[HSE06@PBE] ordered CdS0.25Se0.5Te0.25 (Cm), uniaxial strain ε = -3% along [010]: computed direct gap E_g,dir = 0.945 eV